Simulation summary

Formula & Symmetry & Functional & Remark & Result \\
\hline
cubic Ca (100)/cubic CaS (100) stack, coincidence cell 2 & - & r2SCAN+rVV10 & this method failed a lab check: work of separation & work of separation 0.524 J/m² \\
interface of InGaAs (In content 62.5%) with InGaP (In content 75%), coherently strained to (001)-oriented In$_{0.75}$Ga$_{0.25}$P & - & HSE06 with spin–orbit coupling & - & electron barrier from the first layer into the second 0.415 eV; hole barrier from the first layer into the second 0.582 eV; calculated first layer's gap 0.571 eV; calculated second layer's gap 1.57 eV \\
interface of Ca$_{0.5}$Pb$_{0.5}$TiO$_3$ with NaSbO$_3$, coherently strained to (001)-oriented LSAT & - & a dielectric-dependent hybrid with spin–orbit coupling & this method failed a lab check: barrier for electrons & electron barrier from the first layer into the second -1.00 eV \\
GeMoO$_4$ & C2/m, #12 & PBEsol & - & bulk modulus 251 GPa \\
R-3c Ga2O3(01-12) on P-4m2 Si3Ge(112) [diamond structure (110)] & - & r2SCAN+rVV10 & - & work of separation 2.07 J/m²; shortest distance across 1.66 Å; interface dipole -0.875 eV \\
cubic SiGe (110) with a cubic CaS (100) overlayer & - & r2SCAN+rVV10 with HSE06 band edges & - & valence offset (film less substrate) -2.38 eV; conduction offset (film less substrate) 0.00858 eV \\
Ti$_2$Y$_2$O$_7$/4H-SiC stack & - & r2SCAN with hybrid band edges & a learned potential made the glass & hole barrier 2.38 eV \\
F-43m ZnS(110) on Pnma LaGaO3(001) & - & r2SCAN+rVV10 with HSE06 band edges & - & valence offset (film less substrate) 1.87 eV; conduction offset (film less substrate) -0.234 eV \\
Y (0001) contact to monolayer MoSSe (S side down) & - & r2SCAN+rVV10 & the sheet didn't stay whole & unrelaxed work of separation 2.19 J/m²; spacing 2.21 Å; work function of the contact 3.33 eV; change of vacuum level on adding the sheet 0.867 eV \\
α2-Ti$_3$Al (0001)/orthorhombic ScAlN$_2$ (100) [wurtzite (11-20)] stack & - & r2SCAN+rVV10 & this method failed a lab check: work of separation & work of separation 3.30 J/m² \\
Tl/InP (110) Schottky contact & - & r²SCAN & - & interface energy 0.592 J/m² \\
Zn$_2$MnO$_3$ & Pmc2$_1$, #26 & HSE06 & - & calculated least direct gap 2.08 eV \\
tetragonal TeO$_2$ (101) with a trigonal HfSe$_2$ (0001) overlayer, coincidence cell 2 & - & r2SCAN+rVV10 with HSE06 band edges & - & valence offset (film less substrate) 1.08 eV; conduction offset (film less substrate) -2.05 eV \\
fcc Pt (111)/cubic BaF$_2$ (111) & - & r2SCAN+rVV10 with HSE06 band edges & this method failed a lab check: a barrier's change between two metals on one substrate & electron barrier 4.64 eV; hole barrier 4.20 eV \\
fcc Co (110)/monoclinic HfO$_2$ (10$\bar{1}$) & - & r2SCAN+rVV10 with HSE06 band edges & this method failed a lab check: a barrier's change between two metals on one substrate & electron barrier 1.85 eV; hole barrier 3.82 eV \\
tetragonal Nb$_3$Si (100)/tetragonal Ba$_4$Sb$_2$O (001) & - & r2SCAN+rVV10 with HSE06 band edges & this method failed a lab check: a barrier's change between two metals on one substrate & electron barrier 0.180 eV; hole barrier 0.776 eV \\